{"compound": "wurtzite GaN", "space_group": "P63mc", "system": "Al on Ga's site next to Mn on Ga's site, charge +1, spin 3/2, about C1 symmetry, nucleus: Ga with 4 N at 1.93 to 2.00 Å, 3.21 Å from the atom with the most spin", "method": "r2SCAN on HSE06 geometries", "remark": "the isotropic part lacks core polarization; in a test radical the isotropic part was over 25% off the all-electron value", "isotropic ⁶⁹Ga hyperfine coupling a [MHz]": 25.5, "axial ⁶⁹Ga hyperfine coupling b (A∥ = a + 2b) [MHz]": 1.75}
{"compound": "InGaZnO₄ in the amorphous phase", "system": "O atom (neighbours Zn at 1.91 Å (which has 4 O), Ga at 1.93 Å (5 O), In at 2.06 Å (5 O); 3.18 Å from the defect) at an O vacancy with one H 2.3 Å away (charge -1; as H on metal; the missing O was bonded to 3 In and 1 Ga; the metals nearest to the vacant site are In at 1.9 Å, In at 1.9 Å, Ga at 2.1 Å, In at 2.6 Å and Ga at 3.6 Å)", "method": "r2SCAN ΔSCF", "remark": "not checked against measurements; a learned potential made the glass; it may ionize in a larger cell; metals trap two of the electrons, and in HSE06 such forms are almost never as stable as charge +1; without the cell's charged background, about 0.2 eV higher per unit of positive charge", "core-level O 1s binding-energy shift (relative to its element's mean in the defect-free film) [eV]": -0.45}
{"compound": "amorphous Ni2Si", "system": "melt-quenched, begun with parallel moments", "method": "PBEsol", "remark": "a learned potential made the glass", "density of states at the Fermi level [states/(eV atom)]": 0.51, "energy above the Pnma crystal [eV/atom]": 0.142}
{"compound": "In₂O₃ in the amorphous phase", "system": "In atom (bonded to 6 O; 3.83 Å from the defect) at an O vacancy (charge 0; the missing O was bonded to 4 In; nearest metals In at 2.0 Å, In at 2.1 Å, In at 2.3 Å, In at 2.8 Å and In at 3.4 Å)", "method": "r2SCAN", "remark": "not checked against measurements; a learned potential made the glass; the structure isn't a minimum in HSE06; it may ionize in a larger cell; with the core hole its sign may differ", "initial-state In 1s binding-energy shift (relative to its element's mean in the defect-free film) [eV]": 0.11, "initial-state In 1s binding-energy shift (relative to the same atom without the defect) [eV]": 0.04}
{"compound": "cubic BAs", "space_group": "F4̄3m", "system": "iron on the boron sublattice at the As-core 30° Shockley partial dislocation, Burgers vector 1/6⟨112⟩, line along ⟨110⟩, glide plane (111), core structure: glide set, with its core atoms paired along the line, one defect per 13.5 Å of line", "method": "r2SCAN", "remark": "not checked against measurements; includes the potential of a charged line, which depends on the cell", "transition level above the bulk valence band (0/-1, at the core) [eV]": 0.18, "transition level above the bulk valence band (-1/-2, at the core) [eV]": 0.61}
{"compound": "amorphous In-Ga-Zn oxide (In:Ga:Zn = 2:1:2)", "system": "In atom (bonded to 6 O at 2.07 to 2.40 Å), defect-free, quenched sample 7", "method": "HSE06 on r2SCAN geometries", "remark": "such values missed their lab check, which had only other elements; a learned potential made the glass", "quadrupole coupling C_Q of ¹¹⁵In [MHz]": 321}
{"compound": "the reaction (CH3)2NNH2* → N(CH3)2* + NH2* on Rh(111) precovered with 1.9 (EtCp) per nm²", "system": "1.57 nm² cell", "method": "rev-vdW-DF2", "remark": "this method missed its lab check on clean surfaces' barriers; any barrier to entering the layer is left out", "energy of the transition state relative to the gas-phase reactant [eV]": -0.88}
{"compound": "zinc blende ZnO with Na on 4.17% of the cation sites and compensating vacancies on 2.08% of the O sites", "system": "stress-free, one quasi-random Zn46Na2O47 cell", "method": "PBEsol", "remark": "not checked against measurements", "energy relative to the wurtzite phase [meV per formula unit]": 15.7}
{"compound": "H-terminated Ge(100)-(2×1), one H per dimer atom, after substituting Cl for 4.7 H per nm²", "system": "reaction H(surface) + HCl(g) → Cl(surface) + H2(g), 1.28 nm² cell", "method": "HSE06//r2SCAN+rVV10", "remark": "r2SCAN+rVV10 missed its lab check on metals", "mean reaction energy (from zero up to this coverage) [eV]": -0.45, "mean reaction energy (from 3.1 per nm² up to this coverage) [eV]": -0.36}
{"compound": "the gas-phase silylation CuI + Si2Cl6 → Cu(SiCl3) + SiCl3I", "method": "transition-state theory with Eckart tunneling on ωB97M-V//ωB97X-D3(BJ)", "remark": "not checked against measurements", "log10 of the reaction probability per collision (100 °C, high-pressure limit)": -8.4, "log10 of the reaction probability per collision (200 °C, high-pressure limit)": -7.7, "log10 of the reaction probability per collision (300 °C, high-pressure limit)": -7.3, "log10 of the reaction probability per collision (400 °C, high-pressure limit)": -6.9}
{"compound": "solid Cr(C7H9O2)3 (C7H9O2 has SMILES CC(=O)C1=C([O-])CCC1)", "system": "molecular crystal, space group P21/c, 4 formula units per primitive cell, hypothetical packing copied from the Al analogue", "method": "rev-vdW-DF2", "density [g/cm³]": 1.501, "lattice constant along the unique axis [Å]": 15.492}
{"compound": "low-quartz SiO₂ (0001) surface covered with geminal silanols at 9.7 OH groups per nm²", "system": "etch step (*O)SiF3 + F2(g) → *OF + SiF4(g) (F2 breaking the last Si-O back bond; once the site has reacted with 1 HF), 1.44 nm² cell", "method": "r2SCAN+rVV10", "length of the new O-F bond in the product [Å]": 1.46}
{"compound": "Ga₂O₃ glass", "system": "reaction Ga-O + NH3 → Ga-NH2 + H-O of one molecule with one Ga-O bond, at one 1.84 Å bond picked as typical, with the attacked Ga bonded to 4 O, and the leaving O to 3 Ga at angles of 114° and 114° to the bond", "method": "r2SCAN on r2SCAN+rVV10 geometries", "remark": "barely checked against measurements; a learned potential made the glass; other bonds change too; probably about 0.2 eV too low, to judge by coupled cluster on molecules; the search is unsure in glasses with a metal; includes the molecule's move from another atom, where it may react more easily; the attacked bond doesn't fully break", "activation barrier (from the molecule's lowest state beside the bond) [eV]": 2.18}
{"compound": "hydroxylated anatase TiO2(001), with 4.7 terminal OH per nm²", "system": "Cl atom (bonded to Si) of intact adsorbed SiHCl3, coverage 0.78 per nm²", "method": "r2SCAN ΔSCF on r2SCAN+rVV10 geometries", "remark": "not checked against measurements; the real surface's full reconstruction is left out", "core-level Cl 2p3/2 binding-energy shift (relative to Cl bonded to Si in gaseous SiHCl3) [eV]": -1.46, "initial-state part of the Cl 2p3/2 shift (relative to Cl bonded to Si in gaseous SiHCl3) [eV]": -0.17, "final-state (screening) part of the Cl 2p3/2 shift (relative to Cl bonded to Si in gaseous SiHCl3) [eV]": -1.29}
{"compound": "N dangling bond (backed by two Si) near the interface of Si3N4 on GaN(1-100)", "system": "3.4 Å into the amorphous Si3N4 from interface 2", "method": "HSE06", "remark": "one site in one model; this method missed its lab check", "transition level above valence band of GaN (+1/0) [eV]": 2.07, "transition level below conduction band of GaN (+1/0) [eV]": 1.14, "transition level above valence band of amorphous Si3N4 (+1/0) [eV]": 1.12, "transition level below conduction band of amorphous Si3N4 (+1/0) [eV]": 3.33, "transition level above valence band of GaN (0/-1) [eV]": 2.29, "transition level below conduction band of GaN (0/-1) [eV]": 0.92}
{"compound": "LaCl₃ (101̄0)", "system": "reaction La* + Cl* + iPrOH(g) → La(OiPr)* + HCl(g) at a top La atom (originally bonded to 8 Cl), 1.96 nm² cell", "method": "ωB97M-V//r2SCAN+rVV10", "remark": "not checked against measurements", "reaction energy of the ligand's uptake [eV]": 0.34}